First-principles data

- orthorhombic NaCe$_3$S$_6$ [Cmc2$_1$, No. 36]: r²SCAN formation energy from the elements -2.0 eV per atom
- tetragonal Ti$_5$WAl$_4$ [P4/mmm, No. 123]: r²SCAN formation energy from the elements -0.3 eV per atom